First-principles data

Calculations on InAg2Cu2 [No. 8] with DFT-LDA (remark: doubtful: it includes the strain energy of another functional's geometry) yield a ΔE_mix vs. I4/m Ag4In and I4/m Cu4In of 51.48 meV/atom.